Computed values

When a monoclinic SnInAu(001) slab (#12) (t_film = 11.6 Å) is calculated with PBE, the density of states within about 0.2 eV of the Fermi level is 0.453 states/eV per atom.